Computed values

Task: estimate the GFN1-xTB (tight binding) result for CaGa4O7 [C2/c] (ε = -3% along [001], all other strain components zero).
Answer: energy relative to the unstrained cell 5.239 meV/atom and uniaxial stress, positive in tension -4.253 GPa

Experiment gives unstrained WTe2 (Pmn21) a density of 9.43 g/cm³.
Q: What does rev-vdW-DF2 give for 2H-WTe2 [P63/mmc] (-3% biaxial strain in the (0001) plane)?
A: The lattice constant a is 3.443 Å, the lattice constant c is 14.33 Å, the density is 9.909 g/cm³, the mean distance to the nearest neighbour is 2.728 Å, the shortest distance from W to its first shell of neighbours is 2.728 Å and the longest distance from W to its first shell of neighbours is 2.728 Å.